- ordered In0.4Ga0.6P0.4As0.6 [Cm], +1% equibiaxial strain in (010): MACE-MPA-0 (machine-learned potential) energy relative to the unstrained cell 1.915 meV/atom, mean in-plane stress, positive in tension 1.226 GPa
- willemite-II trisilicon tetranitride, -1.5% equibiaxial strain in (111): DFT-PBE energy relative to the unstrained cell 8.557 meV/atom, mean in-plane stress, positive in tension -9.331 GPa